crystal, case, theory, remark, result
"thermal ALD of NiSi on Ni/Si-terminated NiSi(111) from Ni(Me-amd)2, then Si2Cl6, then H2", "doses: 10 Pa for 2 s then 100 Pa for 10 s then 100 Pa for 10 s, with 5 s purges, Me-amd: N,N'-dimethylacetamidinate", a mean-field microkinetic model on optB88-vdW//rev-vdW-DF2 (worse than guessing on published processes), "this model missed its lab check; growth from the precursor alone may be false; the precursor already loosens a ligand as it lands; the model has no sink for the precursor's carbon, so any that stays limits growth; no growth of NiSi, with solid C favoured; that may be false, as this functional puts deposition too far uphill", net number of Ni atoms deposited per unit area per cycle at 100 °C 0.00 atoms/nm²; net number of Si atoms deposited per unit area per cycle at 100 °C 0.00 atoms/nm²
Ni(CH2CHCH2)2/SiH4 thermal ALD of NiSi2 (Ni(CH2CHCH2)2 dosed first) on Si-terminated NiSi2(111), "doses: 10 Pa for 2 s then 100 Pa for 10 s, with 5 s purges", a mean-field microkinetic model on r2SCAN+rVV10//rev-vdW-DF2 (worse than guessing on published processes), "this model missed its lab check; growth from the precursor alone may be false; the model has no sink for the precursor's carbon, so any that stays limits growth; saturation is unsure, as dense layers rebuild the surface; unlimited, CVD-like growth from an endless supply of gas, off the film's composition, with solid C favoured", net number of Ni atoms deposited per unit area per cycle at 300 °C 9.5 atoms/nm²; net number of Si atoms deposited per unit area per cycle at 300 °C 3.7 atoms/nm²; net number of Ni atoms deposited per unit area per cycle at 400 °C 250 atoms/nm²; net number of Si atoms deposited per unit area per cycle at 400 °C 27 atoms/nm²
"thermal ALD of Ni2Si on Ni-terminated δ-Ni2Si(100) (axes b < a < c) from NiCp(NO), then SiH4", "doses: 10 Pa for 2 s then 100 Pa for 10 s, with 5 s purges", a mean-field microkinetic model on rev-vdW-DF2 (worse than guessing on published processes), "this model missed its lab check; the precursor already loosens a ligand as it lands; the model has no sink for the precursor's carbon, so any that stays limits growth; saturation is unsure, as dense layers rebuild the surface; no growth of Ni2Si, with solid SiC favoured; that may be false, as this functional puts deposition too far uphill; a gap in growth may be false, as a full layer can jam in the model", net number of Ni atoms deposited per unit area per cycle at 300 °C 0.00 atoms/nm²; net number of Si atoms deposited per unit area per cycle at 300 °C 0.00 atoms/nm²